## amorphous SiO₂ with 4.1×10¹⁴ OH/cm², reaction Mo(CO)6 → Mo(CO)5* + CO at a full inhibitor layer of trimethoxy(propyl)silane (bound by Si(nPr)(OMe)3 + H* → SiC5H13O2* + CH4O; 2.8 per nm²), lateral cell area: 1.45 nm²
ωB97M-V//r²SCAN+rVV10 results
remark: not checked against measurements; from a constrained structure, not a true saddle; one patch of a glass that a learned potential made; the slab has a lower form
transition-state energy relative to the separated reactants: 3.13 eV
activation energy from the adsorbed state: 3.61 eV
transition-state destabilization by the inhibitor (positive if raised), inhibited minus uninhibited surface at their respective best sites: 2.92 eV